Compound; Symmetry; System; Theory; Remark; Result; measured
In2Ga3AlP6; P3m1; -; PBEsol; -; theoretical smallest direct gap 0.653 eV; -
WSnSe5; I4mm; -; PBE; -; "density 3.483 g/cm³; mean distance to the nearest neighbour 2.471 Å; lattice constant a 6.392 Å; lattice constant c 16.28 Å; mean distance from the Sn site to its 5 nearest neighbours 2.973 Å"; -
In4N3F3; C2; -; PBEsol; -; formation energy -0.92 eV/atom; -
TiVW; Imma; -; PET-OMat-S (machine-learned potential); without LO-TO splitting; highest zone-center phonon frequency 366 cm-1; -
CuPt; R-3m; keeping the PtAg lattice; PBEsol; doubtful; density of states within about 0.2 eV of the Fermi level 0.478 states/eV per atom; -
Al2PAs; R3m; -; PBE; -; "lattice constant a 3.972 Å; lattice constant c 19.46 Å; density 2.995 g/cm³; mean distance to the nearest neighbour 2.410 Å"; -
double perovskite CaBa2TeO6; -; external pressure of 6 GPa; PBE; -; theoretical smallest direct gap 3.512 eV; -
BiSbTe3; -; 2D slab, in-plane ε_xx = ε_yy = +0.5%; LDA; -; electron affinity 4.64 eV; -
Hf2Zr3O10; R-3m; -2% uniaxial strain along [0001]; PBE; -; mean electron effective mass 0.92 m_e; -
ScAlO3; R3; R3 order with 50% unlike pairs; PBEsol; -; energy relative to the R3c order 35.04 meV/atom; -
cubic SnK2Br6; -; biaxial ε_∥ = -1.6%, (001) plane; r²SCAN; -; "density 3.792 g/cm³; mean distance to the nearest neighbour 2.854 Å; shortest distance from Br to its first shell of neighbours 2.606 Å; longest distance from Br to its first shell of neighbours 2.626 Å; strain normal to the (001) plane 1.719 %"; unstrained SnK2Br6 (phase not stated): density = 3.783 g/cm³
cubic perovskite ZnRbF3; -; +1.5% shear deformation between [110] and [001]; PBEsol; -; "mean distance to the nearest neighbour 2.223 Å; shortest distance from F to its first shell of neighbours 2.055 Å; longest distance from F to its first shell of neighbours 2.055 Å"; -